First-principles data

CdF6MgRb2 [Fm-3m], +0.75% (001) biaxial strain
functional: SevenNet-l3i5 (machine-learned potential)
energy relative to the unstrained cell: 0.667 meV/atom
mean in-plane stress, positive in tension: 0.881 GPa

YZnIn2 [P4/mmm]
functional: AM05
formation energy: -0.42 eV per atom

MoS3TeW [P3m1]
functional: r2SCAN+D3(BJ)
volume: 19.5 Å³ per atom

Ba4SSe7Si2 [Pm]
functional: r2SCAN
density: 4.654 g/cm³
mean distance to the nearest neighbour: 2.527 Å
lattice constant a: 6.881 Å
lattice constant b: 7.082 Å
lattice constant c: 9.209 Å
β of the conventional cell: 108.8 °

InPdTi [P63/mmc], using the TiPdAl cell parameters
functional: HSE12
density of states within about 0.2 eV of the Fermi level: 0.402 states/eV per atom

Ag2RuSc3 [P4/mmm], +2% [001] uniaxial strain
functional: HSE06
calculated band gap: 0.00 eV

Al2GaNP2 [P3m1], +1% equibiaxial strain in (0001), other strain components zero
functional: HSE06
calculated band gap: 0.88 eV

Mo3Se7TaTe [P3m1]
functional: HSE06+D3(BJ)
calculated band gap: 0.00 eV

Ba2CrTeO6 [Fm-3m]
functional: HSE06
remark: without LO-TO splitting
highest zone-center phonon: 550 cm⁻¹

MgS2 [Pa-3], +2% equibiaxial strain in (001), other strain components zero
functional: HSE06
calculated band gap: 3.59 eV

ZrMo2SiC4 [P3m1], +0.5% biaxial strain in the (10-10) plane
functional: r2SCAN
lowest optical phonon at the zone centre (negative if imaginary): 84.40 cm⁻¹

MgRh5 [P-62m]
functional: HSE06
volume: 13.9 Å³ per atom

Pb5Ge2S5Se2 [R3m], on the lattice of Pb5Sn2S5Se2
functional: SCAN+rVV10
calculated band gap: 0.79 eV

ordered BeS0.5Se0.5 [P-4m2], under 1.5 GPa pressure
functional: SCAN
volume: 15.5 Å³ per atom

AlCaOSc2 [P4/mmm]
functional: SevenNet-0 (machine-learned potential)
formation energy: -1.46 eV per atom

KLiMgS2 [I-4m2]
functional: PBEsol
lattice constant a: 4.064 Å
lattice constant c: 13.18 Å
density: 2.052 g/cm³
mean distance to the nearest neighbour: 2.647 Å

In5P2N2Sb [Cm]
functional: HSE06
remark: doubtful: it includes the strain energy of another functional's geometry
formation energy: 0.04 eV per atom

Hf5Se12Sn [F222]
functional: SG4
volume: 24.9 Å³ per atom

MgInGaTe4 [I-4]
functional: PBEsol
remark: doubtful
electron effective mass: 0.13 electron masses

TiOsIrAl [F-43m]
functional: sX-LDA
calculated smallest direct gap: 0.685 eV

BaFS2Sc [P4/mmm]
functional: r2SCAN
lattice constant a: 5.106 Å
lattice constant c: 4.154 Å
density: 4.070 g/cm³
mean distance to the nearest neighbour: 2.510 Å

GeRu2W [P4/mmm]
functional: PET-OMat-S (machine-learned potential)
shear modulus (Hill average): 91.38 GPa
Young's modulus (Hill average): 244.2 GPa
elastic constant C11: 408.3 GPa
elastic constant C12: 129.5 GPa
elastic constant C13: 205.0 GPa
elastic constant C33: 339.4 GPa

BeS2Te2Zn3 [C2]
functional: PBEsol+D3
hole mass (harmonic mean over directions): 0.323 m_e

Rh2FeSb [I4/mmm]
functional: r2SCAN
magnetic moment: 0.90 μB per atom
observed: Rh2FeSb (phase not stated): saturation moment per atom 0.7 μB (77 K, in 7 kOe)